[r²SCAN+U+rVV10] monoclinic AlCrF5 [C2/c] (remark: the magnetic order is undecided): largest atom-resolved magnetic moment = 3.09 Bohr magnetons, saturation magnetization = 0.57 T, E(lowest non-FM order) − E(FM) = 0.0 meV per magnetic atom
[PBE] cubic ScTi2Nb [Fm-3m]: mean atomic volume = 18.8 Å^3/atom
[PBE] monoclinic Na4EuSi2Te6 [C2/m]: largest atom-resolved magnetic moment = 6.88 Bohr magnetons, saturation magnetization = 0.20 T, E(lowest non-FM order) − E(FM) = 0.0 meV per magnetic atom
[r2SCAN] monoclinic Li2Eu2BiSb [P21/m]: theoretical density = 6.68 g/cm^3, decomposition energy ΔEd (compound minus competing phases) = 1 meV/atom, E_coh per atom = 3.10 eV/atom, electronic density of states at the Fermi level N(EF) = 0.10 per eV per atom